Simulation summary

compound & space group & system & method & remark & result \\
\hline
Si5C7 & Pmm2 & As substituting for Si (site 4 of 5), 1 in 20 & HSE & - & near-Fermi-level density of states (DOS, window half-width ≈ 0.4 eV) 0.097 states/eV per atom \\
La$_{2}$Pt$_{2}$In & #127 & (1 0 0) surface plane, 7.8 Å film & MS0 & doubtful & near-Fermi-level density of states (DOS, window half-width ≈ 0.2 eV) 0.632 states/eV per atom \\
ScNi8P2 & C2/m & - & GGA-PBEsol & - & average volume per atom 11.5 Å^3/atom \\
GeCSi$_{6}$ & #35 & - & HSE & doubtful & computed band gap E$_{g}$ 0.38 eV \\
LaCoAl & P21/c & - & r²SCAN & - & near-Fermi-level density of states (DOS, window half-width ≈ 0.4 eV) 0.638 states/eV per atom \\
niobium (Nb) & - & slab model of the (001) surface, about 14 Å thick & rMS-RPBEl & - & near-Fermi-level density of states (DOS, window half-width ≈ 0.2 eV) 1.071 states/eV per atom \\
LaFeF$_{6}$ & #225 & (0 0 1) surface plane, 8.5 Å film & HSE12 & - & ionization potential (IP) 10.35 eV \\
lithium magnesium nitride (LiMgN) & #216 & (1 1 0) surface plane, 5.3 Å film & TASK & - & ionization potential (IP) 3.75 eV \\
ZrMoO4 & I41/amd & Ti substituting for Zr, 1 in 4 & GGA-PBEsol & doubtful & computed maximum bandgap in the neighbourhood of the Fermi energy 0.636 eV \\
Ti$_{2}$CrSi$_{2}$ & #127 & - & r²SCAN & - & average volume per atom 14.0 Å^3/atom \\
GaGeSe & C2/m & - & PET-OMat-S+D3(BJ) (machine-learned potential) & - & average volume per atom 24.3 Å^3/atom \\
Y$_{3}$Pd$_{2}$Zn & #164 & - & r²SCAN & - & a-axis lattice constant 4.975 Å; lattice parameter c 12.21 Å \\
YAg$_{2}$Si$_{2}$ & #139 & neutral Si-on-Ag antisite defect, 25-atom cell, from the pure elements & r²SCAN & - & formation enthalpy 1.47 eV \\
Co5Te6 & - & (10-11) film, about 11 Å thick, with Se for the outermost Te & r²SCAN & - & near-Fermi-level density of states (DOS, window half-width ≈ 0.2 eV) 0.742 states/eV per atom \\
Y$_{2}$ScZn & #99 & (1 1 0) surface plane, 9.7 Å film & r²SCAN+SOC & - & near-Fermi-level density of states (DOS, window half-width ≈ 0.2 eV) 1.399 states/eV per atom \\
CsLi$_{2}$H$_{3}$O$_{3}$ & #11 & S substituting for O (site 2 of 3), 1 in 12 & r²SCAN & - & substitutional energy 2.32 eV \\
InGa$_{2}$P$_{2}$Sb & #44 & Ge substituting for P (next to 4 Ga), 1 in 10 & optPBE-vdW & doubtful: it includes the strain energy of another functional's geometry & substitutional energy 0.67 eV \\
wolframite-type nickel molybdate & #13 & Si substituting for O (next to 2 Mo and 1 Ni), 1 in 32 & GGA-PBEsol & not the ground state & computed HOMO-LUMO gap 0.000 eV \\
Sc2GeTe & R3m & Se substituting for Te, 1 in 7 & GGA-PBEsol & - & near-Fermi-level density of states (DOS, window half-width ≈ 0.4 eV) 0.413 states/eV per atom \\
LaZn$_{2}$As$_{2}$ & - & slab model of the (10$\bar{1}$1) surface, about 10 Å thick (on the ordered crystal's own axes), with Li for the outermost Zn & GGA-PBEsol & - & computed band gap E$_{g}$ 0.00 eV \\
Sr2Pt3AuGe4 & P-4m2 & neutral Ge vacancy (site 2 of 3), 30-atom cell, from the pure elements & r²SCAN & - & formation enthalpy 1.20 eV \\
Rb2PdBr4Cl2 & I4/mmm & (101) surface, 11.8 Å film & rev-vdW-DF2 & - & ionization potential (IP) 6.21 eV \\
RbKCu2H4 & F-43m & - & GGA-PBEsol & doubtful: the cell's symmetry or starting geometry may have kept it from a lower structure & static ε$_{r}$ 12.0 \\
HfZr4Zn5 & P4/mmm & (110) surface, 9.3 Å film & optB88-vdW & - & WF 4.30 eV \\